Task: estimate the optB86b-vdW result for cubic HfPtZn$_2$ [#225].
Answer: formation energy -0.47 eV per atom

Q: What does GAM give for cubic Y$_6$InSnC$_2$ [#225]?
A: The formation energy is -0.26 eV per atom.

Task: estimate the PBEsol result for rhombohedral LaPdAu$_2$ [#160].
Answer: formation energy -0.63 eV per atom

Task: estimate the LDA result for K2SrTa2O7 [I4/mmm] (remark: doubtful: it includes the strain energy of another functional's geometry).
Answer: formation energy -3.12 eV per atom

Q: What does r2SCAN give for rhombohedral CaAu$_4$P$_2$ [#166]?
A: The formation energy is -0.28 eV per atom.

Task: estimate the optB88-vdW result for monoclinic Rh$_4$IrPtCu$_6$ [#8] (remark: doubtful: it includes the strain energy of another functional's geometry).
Answer: formation energy 0.07 eV per atom

Q: What does LDA give for monoclinic Cu$_2$HgSiSTe$_2$Se [#8]?
A: The formation energy is -0.21 eV per atom.

Q: What does HSE06 give for triclinic Zn$_2$GeSiSb$_3$P [#1]?
A: The formation energy is -0.10 eV per atom.

Q: What does LDA give for TeO3 [R-3c] (remark: doubtful: it includes the strain energy of another functional's geometry)?
A: The formation energy is -1.26 eV per atom.
Measurements on TeO3 (R-3c) find a formation enthalpy of -348 kJ/mol (298 K).

Q: What does PET-OMAD-S (machine-learned potential) give for tetragonal TiIn$_3$ [#139]?
A: The formation energy is -0.11 eV per atom.

Task: estimate the optB86b-vdW result for trigonal HfTiSn$_2$C$_4$ [#156] (remark: doubtful: it includes the strain energy of another functional's geometry).
Answer: formation energy 0.28 eV per atom

Task: estimate the MACE-MPA-0 (machine-learned potential) result for rhombohedral KNaNb$_2$O$_6$ [#160].
Answer: formation energy -2.58 eV per atom